Compound	System	Functional	Remark	¹¹⁵In nuclear quadrupole coupling constant (C_Q) [MHz]	Quadrupole asymmetry parameter η
amorphous indium-zinc oxide (5:1 In:Zn)	In atom (bonded to 5 O; to 6 O without the defect; 2.48 Å from the defect) at an O vacancy holding two H (charge +2; as one H on metal and a hydroxyl; the missing O was bonded to 2 In and 1 Zn; nearest metals Zn at 1.8 Å, In at 2.2 Å, In at 2.5 Å, In at 3.4 Å and In at 3.4 Å)	DFT-r2SCAN	such values missed their lab check, which had only other elements; a learned potential made the glass	-257	0.86